DFT results

- free-standing Hf$_{0.5}$Zr$_{0.5}$O$_{2}$ slab (parent phase: non-polar orthorhombic Pbcn, orientation: (101), cation layers: 8), indices in the a, b, c = 4.9, 5.7, 5.2 Å setting, Hf/Zr alternating plane by plane, after adsorption of 2 H$_{2}$O per side per 41 Å² cell: LDA on r2SCAN+rVV10 geometries (remark: not checked against measurements) energy of the uncleaved crystal above the bulk monoclinic phase (space group P21/c) 194.4 meV per cation
- isolated slab with 6 metal-atom layers built from bulk Fm-3m HfO$_{2}$ in the (100) orientation, each surface carrying 1 added H$_{2}$O per 25 Å²: r2SCAN on r2SCAN+rVV10 geometries (remark: not checked against measurements) energy of the uncleaved crystal above the bulk monoclinic phase (space group P21/c) 233.2 meV per cation